First-principles data

A15 V3Sn (space group Pm-3n), -1.5% biaxial strain in the (111) plane by DFT-r2SCAN (remark: doubtful: the average over energy may be far from the value at the Fermi level itself, and can even change the other way) -> D(E) averaged from about 0.2 eV below to about 0.2 eV above EF 1.351 states/eV per atom
Ga₂OSi (space group I4̄2d) by DFT-PBEsol -> D(E) averaged from about 0.2 eV below to about 0.2 eV above EF 0.065 states/eV per atom
Ba₂GeSnZn₂ (space group P6̄m2), -1.5% axial strain in the [0001] direction by DFT-PBEsol -> D(E) averaged from about 0.2 eV below to about 0.2 eV above EF 0.289 states/eV per atom, applied uniaxial stress (σ > 0 for tension) -0.808 GPa
HfRh (space group P4/mmm), constrained to the TiRh lattice by DFT-PBEsol -> D(E) averaged from about 0.2 eV below to about 0.2 eV above EF 0.816 states/eV per atom, average Fermi velocity 5.370 10⁵ m/s, GH 68.65 GPa, aggregate Young's modulus Y (VRH) 193.3 GPa, elastic constant C11 416.6 GPa, elastic constant C12 282.6 GPa
Pt5CuP (space group P4/mmm), on the lattice of Pt5AgP by DFT (LDA) -> D(E) averaged from about 0.2 eV below to about 0.2 eV above EF 0.787 states/eV per atom
CoFeGeRe (space group F4̄3m) by PBEsol+SOC -> D(E) averaged from about 0.2 eV below to about 0.2 eV above EF 0.911 states/eV per atom, largest local magnetic moment (spin contribution) 1.587 Bohr magnetons, largest single-atom μ_orb (magnitude) 0.100 Bohr magnetons
monoclinic BaBiO3 (space group C2/m) by DFT-PBEsol -> D(E) averaged from about 0.2 eV below to about 0.2 eV above EF 0.061 states/eV per atom
Mo₂S₆Ti (space group P3̄1m), constrained to the Hf₂TiS₆ lattice by DFT (LDA) -> D(E) averaged from about 0.2 eV below to about 0.2 eV above EF 0.916 states/eV per atom, largest local magnetic moment (spin contribution) 0.000 Bohr magnetons